First-principles data

According to TM, the (110) face of tetragonal Ir2HfSc [P4/mmm, tetragonal] (t_film = 6.6 Å) has a WF of 4.3 eV.
At the DFT (LDA) level, the (100) surface of TiPd3 [I4/mmm] (5.8 Å film) shows a mean density of states in a window of roughly ±0.2 eV centred on E_F of 0.907 states/eV per atom.
According to DFT (r2SCAN), the (100) surface of Zr4NiGe [I422] (6.5 Å film) has an average nearest-neighbor distance ⟨d_NN⟩ of 2.669 Å, an extent of the slab's atomic coordinates along the surface normal of 4.878 Å and a minimum distance between any two atoms of 2.589 Å.
According to vdW-DF-cx, the (010) face of orthorhombic Sr2SiO4 [Fddd, orthorhombic] (t_film = 12.7 Å) has an IP of 4.5 eV.
At the DFT (r2SCAN) level, Ta2NiAl3 [P63/mmc] shows a volume of 15 Å3/atom.
At the r2SCAN+D3(BJ) level, a two-dimensional crystal of rhombohedral La2GeI2 [R-3m, rhombohedral] (1 ML) shows a cleavage energy E_cl of 0.2 J/m2.
According to optB88-vdW, the (001) face of orthorhombic ZnIrLa [Pnma, orthorhombic] (t_film = 12.3 Å) has a WF of 2.8 eV.
At the DFT-PBEsol level, orthorhombic SnSrS2 [Pmn2_1, orthorhombic] shows a unit cell dimension a of 4.142 Å, a b-axis lattice constant of 11.78 Å, a c of 4.173 Å, a ρ_calc of 4.411 g/cm^3, an average nearest-neighbor distance ⟨d_NN⟩ of 2.858 Å and a minimum distance between any two atoms of 2.782 Å.